DFT results

Compound, Space group, Case, Method, Remark, CBM depth below vacuum [eV]
Li3As (lithium arsenide), Fm-3m, "(1 1 0) face, slab thickness = 6.5 Å", PBE, -, 3.4
ε-In2S3(0001) slab, -, slab thickness = 6.0 Å, PBEsol+D3(BJ), -, 4.8
GaTe (gallium telluride), -, "neutral Te-on-Ga antisite defect (site 2 of 3) in a sheet, 36 atoms/cell", PBE, doubtful, 4.3
Sn2SSe(1 0 0) slab, Pmn2_1, slab thickness = 8.2 Å, PBEsol, -, 4.2
YScInN3, -, "(010) film, about 7 Å thick (on the ordered crystal's own axes), with Bi for the outermost Y", HSEsol, -, 2.9
GaAl3PAs3(0 1 0) slab, Cm, slab thickness = 10.0 Å, HSE06@PBE, -, 4.2
rhombohedral WS2, -, "two-dimensional structure, 1-layer-thick film", PBE, -, 3.8
Si-I(1 1 1) slab, -, "film thickness: 12.6 Å, termination: H", PBEsol, -, 3.8
K2S (potassium sulfide), Fm-3m, "(1 1 1) face, slab thickness = 17.2 Å", r2SCAN, -, 0.8
α-TiCl3, R-3, "two-dimensional structure, 1-layer-thick film", r2SCAN+rVV10, -, 5.3
α-PbO, -, "two-dimensional structure, 2 ML", rev-vdW-DF2, -, 2.5
ScAlO3 (scandium aluminum oxide), C2/m, "(1 0 0) face, slab thickness = 10.6 Å", r2SCAN, -, 4.3
CdHgTe2 (cadmium mercury telluride), R3m, "(11-20) face, slab thickness = 9.4 Å", HSE06, -, 4.1
Si3Ge2Sn(11-20) slab, P3m1, "film thickness: 6.1 Å, termination: H", RPBE, -, 3.1
YScN2, P4/mmm, "(110) surface, 7.0 Å film", LDA, -, 3.5
BiSbSe3, C2/m, "sheet, 2 layers", HSE06, -, 4.8